Computed values

DFT-PBEsol predicts that the band of the symmetric Hf-Cl stretch of Cl bonded to Hf (mixed with the skeletal bend at Hf bonded to three Cl and three O; one mode per cell) at the reacting site after the step Ta-O-H* + HfCl4 → Ta-O-HfCl3* + HCl (earlier: TaCl5 binds at O-H and loses Cl as HCl, then H2O replaces the grafted group's Cl with OH, releasing HCl (four times)) on α-cristobalite SiO2(101) with 4.9 single silanols per nm² (1.6 nm² cell) (remark: not checked against measurements; the product may have lower forms; less sure, as it couples to atoms that were held; rough, from few k-points) has an infrared intensity (per cell, summed over both in-plane directions) of 160 km/mol.